{"formula": "CdHgZn3Te5(11-20) surface", "sg": "R3m, no. 160", "case": "8.8 Å thick layer", "xc": "HSE06", "ionization potential [eV]": 5.68}
{"formula": "ordered PdSe0.5S1.5", "sg": "Pc, no. 7", "case": "2D form, 3 monolayers", "xc": "HSE06", "ionization potential [eV]": 5.56}
{"formula": "Cs2ScCoBr6(10-10) surface", "sg": "P-3m1, no. 164", "case": "6.6 Å thick layer", "xc": "PBEsol", "ionization potential [eV]": 3.27}
{"formula": "K3Na2I5", "sg": "Immm", "case": "(010) surface, 10.3 Å film", "xc": "PBEsol", "ionization potential [eV]": 5.72}